Formula & Case & Functional & Calculated E_gap [eV] \\
\hline
Ag5Al3 & (100) film, about 9 Å thick ({103} on the underlying tetragonal axes) & r²SCAN & 0.00 \\